Crystal; Symmetry; Case; Method; Remark; Result
Mo(110) with 3.6×10¹⁴ Cl/cm² on its terrace; -; etch step *MoOCl2 + *Cl → MoOCl3(g) (the Mo is an adatom, and takes Cl from the terrace), 1.12 nm² cell; r2SCAN+rVV10; "not checked against measurements; a structure isn't fully relaxed; the open-shell product is less sure"; E_des of the product from its lowest-energy adsorbed state found 5.59 eV
Ru; Fm-3m, #225; Ni substituting for Ru at an intrinsic stacking fault (ISF) on (111); r²SCAN; not checked against measurements; "ΔE_seg (site adjacent to the fault plane, nearest position, negative = segregation favored) 0.221 eV; E_seg at the most stable site near the fault, negative for binding -0.033 eV"
reduced-density amorphous InGaZnO4 (ρ = 5.24 g cm⁻³); -; "O atom (bonded to 1 In and 2 Ga; 2.74 Å from the defect) at an O vacancy holding two H (charge 0; as two H on metals; the missing O was bonded to 2 In and 1 Ga; nearest metals Ga at 1.8 Å, In at 2.3 Å, In at 2.4 Å, Ga at 3.2 Å and Ga at 3.4 Å)"; LAK on r2SCAN geometries; "such values missed their lab check; a learned potential made the glass"; ¹⁷O quadrupolar coupling constant C_Q 4.35 MHz
N on O's site in amorphous In-Ga oxide (In:Ga = 1:1); -; at an O site originally bonded to In at 2.05 Å, In at 2.06 Å, In at 2.09 Å; HSE; "a learned potential made the glass; not checked against measurements, and a related check on crystals missed; a single hole may be bound too weakly; one site in one model"; effective U of the defect -0.11 eV
adsorbate-free Cu (111) facet; -; "Cl atom (in Cl5Si2; bonded to Si; Cl-Si 2.12 Å; one of 3 alike) of reacted Si2Cl6 (split into Cl5Si2 (on Cu) and Cl (on Cu)), coverage 1.14 per nm²"; PBEsol ΔSCF on r2SCAN+rVV10 geometries; "not checked against measurements; other products may be lower"; Cl 2p3/2 binding energy shift relative to Cl bonded to Si in gas-phase Si2Cl6 (work function of the adsorbate-free surface added) -2.61 eV
GaAl7N8; Cm, #8; Sb(Ga) defect, an ordered alloy; r2SCAN with HSE06 band edges; "an unsure finite-size correction; a charge may not be stable; such peaks were too low in GaN"; emission peak energy for radiative hole capture in charge state +1 2.13 eV
the gas-phase addition MoO2Cl2 + SiH4 → Mo(SiH3O)(OH)Cl2; -; -; transition-state theory with Eckart tunneling on PBE0-D3(BJ)//ωB97X-D3(BJ); "not checked against measurements; needs a change of spin, so may be far slower; may be far slower at low pressure; a path in another spin may be far faster"; "decadic logarithm of the infinite-pressure rate coefficient in cm³ s⁻¹ molecule⁻¹ for the singlet route at 100 °C -34.5; decadic logarithm of the infinite-pressure rate coefficient in cm³ s⁻¹ molecule⁻¹ for the singlet route at 200 °C -30.2; decadic logarithm of the infinite-pressure rate coefficient in cm³ s⁻¹ molecule⁻¹ for the singlet route at 300 °C -27.3; decadic logarithm of the infinite-pressure rate coefficient in cm³ s⁻¹ molecule⁻¹ for the singlet route at 400 °C -25.2"
Zr5CdPb3; P63/mcm, #193; r2SCAN structure; r²SCAN; -; mean Fermi velocity vF 3.31 ×10⁵ m/s